DFT results

- Al1 Cu3 (P6_3/mmc, no. 194): r2SCAN meta-GGA interband imaginary permittivity ε″ at 0.5 eV 23, interband imaginary permittivity ε″ at 0.75 eV 25, interband imaginary permittivity ε″ at 1 eV 28, interband imaginary permittivity ε″ at 1.25 eV 14, interband imaginary permittivity ε″ at 1.5 eV 7.1, interband imaginary permittivity ε″ at 2 eV 3.8
- Ni1 Sn1 Y1 (Pnma, no. 62): r2SCAN meta-GGA interband imaginary permittivity ε″ at 0.5 eV 33, interband imaginary permittivity ε″ at 0.75 eV 18, interband imaginary permittivity ε″ at 1 eV 19, interband imaginary permittivity ε″ at 1.25 eV 18, interband imaginary permittivity ε″ at 1.5 eV 19, interband imaginary permittivity ε″ at 2 eV 14
- Cu1 Ga4 Ir3 Sr2 (P-4m2, no. 115): r2SCAN meta-GGA interband imaginary permittivity ε″ at 3 eV 10, interband imaginary permittivity ε″ at 5 eV 4.8
- Ir5Ga4Al (P4/mmm): r2SCAN meta-GGA interband imaginary permittivity ε″ at 0.5 eV 31, interband imaginary permittivity ε″ at 0.75 eV 29, interband imaginary permittivity ε″ at 1 eV 26, interband imaginary permittivity ε″ at 1.25 eV 24, interband imaginary permittivity ε″ at 1.5 eV 21, interband imaginary permittivity ε″ at 2 eV 16
- CaAu11Sn (C2/m): r2SCAN meta-GGA interband imaginary permittivity ε″ at 3 eV 8.1, interband imaginary permittivity ε″ at 5 eV 5.0
- Ir2 Rh7 (P-31m, no. 162): r2SCAN meta-GGA interband imaginary permittivity ε″ at 0.5 eV 142, interband imaginary permittivity ε″ at 0.75 eV 77, interband imaginary permittivity ε″ at 1 eV 57, interband imaginary permittivity ε″ at 1.25 eV 51, interband imaginary permittivity ε″ at 1.5 eV 48, interband imaginary permittivity ε″ at 2 eV 35
- Hf2 P1 Zn1 (P2_1/m, no. 11): r2SCAN meta-GGA interband imaginary permittivity ε″ at 3 eV 14, interband imaginary permittivity ε″ at 5 eV 10
- Cu3 Mg2 P1 (P6_3/mmc, no. 194): r2SCAN meta-GGA interband imaginary permittivity ε″ at 3 eV 19, interband imaginary permittivity ε″ at 5 eV 6.5
- La1 S4 Y3 (Cmmm, no. 65): r2SCAN meta-GGA interband imaginary permittivity ε″ at 3 eV 1.3, interband imaginary permittivity ε″ at 5 eV 3.4
- Cu2 La2 Si3 (Cmcm, no. 63): r2SCAN meta-GGA interband imaginary permittivity ε″ at 0.5 eV 39, interband imaginary permittivity ε″ at 0.75 eV 29, interband imaginary permittivity ε″ at 1 eV 21, interband imaginary permittivity ε″ at 1.25 eV 22, interband imaginary permittivity ε″ at 1.5 eV 21, interband imaginary permittivity ε″ at 2 eV 24
- SrPt5P2 (Immm): r2SCAN meta-GGA interband imaginary permittivity ε″ at 3 eV 9.7, interband imaginary permittivity ε″ at 5 eV 7.2
- Sr12Au6In (Im-3): r2SCAN meta-GGA interband imaginary permittivity ε″ at 0.5 eV 69, interband imaginary permittivity ε″ at 0.75 eV 40, interband imaginary permittivity ε″ at 1 eV 33, interband imaginary permittivity ε″ at 1.25 eV 15, interband imaginary permittivity ε″ at 1.5 eV 13, interband imaginary permittivity ε″ at 2 eV 12
- Zn2 Zr1 (P6_3/mmc, no. 194): r2SCAN meta-GGA interband imaginary permittivity ε″ at 0.5 eV 57, interband imaginary permittivity ε″ at 0.75 eV 46, interband imaginary permittivity ε″ at 1 eV 41, interband imaginary permittivity ε″ at 1.25 eV 27, interband imaginary permittivity ε″ at 1.5 eV 22, interband imaginary permittivity ε″ at 2 eV 15
- Ca5In3 (P-62m): r2SCAN meta-GGA interband imaginary permittivity ε″ at 3 eV 7.6, interband imaginary permittivity ε″ at 5 eV 5.5
- In1 Mg1 Si1 (P2_1/m, no. 11): r2SCAN meta-GGA interband imaginary permittivity ε″ at 3 eV 23, interband imaginary permittivity ε″ at 5 eV 5.0
- Au1 Cu4 Si1 (Imma, no. 74): r2SCAN meta-GGA interband imaginary permittivity ε″ at 0.5 eV 98, interband imaginary permittivity ε″ at 0.75 eV 57, interband imaginary permittivity ε″ at 1 eV 46, interband imaginary permittivity ε″ at 1.25 eV 27, interband imaginary permittivity ε″ at 1.5 eV 19, interband imaginary permittivity ε″ at 2 eV 11
- Ca2Pd6ZnB (R-3m): r2SCAN meta-GGA interband imaginary permittivity ε″ at 3 eV 11, interband imaginary permittivity ε″ at 5 eV 3.9
- ZrBr (R-3m): r²SCAN+rVV10 interband imaginary permittivity ε″ at 3 eV 19, interband imaginary permittivity ε″ at 5 eV 8.8
- Ca1 In4 Mg15 (P4/mmm, no. 123): r2SCAN meta-GGA interband imaginary permittivity ε″ at 3 eV 5.0, interband imaginary permittivity ε″ at 5 eV 1.1
- Cu1 Pd2 Y1 (I4/mmm, no. 139): r2SCAN meta-GGA interband imaginary permittivity ε″ at 0.5 eV 2.5, interband imaginary permittivity ε″ at 0.75 eV 12, interband imaginary permittivity ε″ at 1 eV 19, interband imaginary permittivity ε″ at 1.25 eV 23, interband imaginary permittivity ε″ at 1.5 eV 17, interband imaginary permittivity ε″ at 2 eV 16
- Ca2MgPt7P3 (I-4m2): r2SCAN meta-GGA interband imaginary permittivity ε″ at 0.5 eV 30, interband imaginary permittivity ε″ at 0.75 eV 24, interband imaginary permittivity ε″ at 1 eV 40, interband imaginary permittivity ε″ at 1.25 eV 50, interband imaginary permittivity ε″ at 1.5 eV 40, interband imaginary permittivity ε″ at 2 eV 20
- CaY3Co (Pm-3m): r2SCAN meta-GGA interband imaginary permittivity ε″ at 3 eV 11, interband imaginary permittivity ε″ at 5 eV 3.1
- In2 Sc1 Zr9 (P4/mmm, no. 123): r2SCAN meta-GGA interband imaginary permittivity ε″ at 0.5 eV 86, interband imaginary permittivity ε″ at 0.75 eV 71, interband imaginary permittivity ε″ at 1 eV 51, interband imaginary permittivity ε″ at 1.25 eV 42, interband imaginary permittivity ε″ at 1.5 eV 31, interband imaginary permittivity ε″ at 2 eV 21
- Au1 Pd2 Pt1 (R-3m, no. 166): r2SCAN meta-GGA interband imaginary permittivity ε″ at 0.5 eV 118, interband imaginary permittivity ε″ at 0.75 eV 61, interband imaginary permittivity ε″ at 1 eV 37, interband imaginary permittivity ε″ at 1.25 eV 33, interband imaginary permittivity ε″ at 1.5 eV 29, interband imaginary permittivity ε″ at 2 eV 19
- As2 Ca2 Pd5 (P4/mmm, no. 123): r2SCAN meta-GGA interband imaginary permittivity ε″ at 0.5 eV 64, interband imaginary permittivity ε″ at 0.75 eV 45, interband imaginary permittivity ε″ at 1 eV 33, interband imaginary permittivity ε″ at 1.25 eV 30, interband imaginary permittivity ε″ at 1.5 eV 21, interband imaginary permittivity ε″ at 2 eV 15
- Hf2TiNi2 (P4/mbm): r2SCAN meta-GGA interband imaginary permittivity ε″ at 3 eV 12, interband imaginary permittivity ε″ at 5 eV 9.0
- In1 Sc1 Zr6 (P-6m2, no. 187): r2SCAN meta-GGA interband imaginary permittivity ε″ at 3 eV 17, interband imaginary permittivity ε″ at 5 eV 7.0
- Al1 La1 Mg2 (F-43m, no. 216): r2SCAN meta-GGA interband imaginary permittivity ε″ at 0.5 eV 60, interband imaginary permittivity ε″ at 0.75 eV 73, interband imaginary permittivity ε″ at 1 eV 33, interband imaginary permittivity ε″ at 1.25 eV 16, interband imaginary permittivity ε″ at 1.5 eV 11, interband imaginary permittivity ε″ at 2 eV 36
- C3 O1 S3 Y8 (R-3m, no. 166): r2SCAN meta-GGA interband imaginary permittivity ε″ at 0.5 eV 31, interband imaginary permittivity ε″ at 0.75 eV 18, interband imaginary permittivity ε″ at 1 eV 6.9, interband imaginary permittivity ε″ at 1.25 eV 5.1, interband imaginary permittivity ε″ at 1.5 eV 3.7, interband imaginary permittivity ε″ at 2 eV 6.4
- La2RhGa7 (P-4m2): r2SCAN meta-GGA interband imaginary permittivity ε″ at 3 eV 15, interband imaginary permittivity ε″ at 5 eV 8.3
- Pd3 Pt2 Zn2 (C2/m, no. 12): r2SCAN meta-GGA interband imaginary permittivity ε″ at 3 eV 11, interband imaginary permittivity ε″ at 5 eV 5.6
- Cu2 Zn5 (C2/c, no. 15): r2SCAN meta-GGA interband imaginary permittivity ε″ at 0.5 eV 43, interband imaginary permittivity ε″ at 0.75 eV 11, interband imaginary permittivity ε″ at 1 eV 5.1, interband imaginary permittivity ε″ at 1.25 eV 3.3, interband imaginary permittivity ε″ at 1.5 eV 3.4, interband imaginary permittivity ε″ at 2 eV 11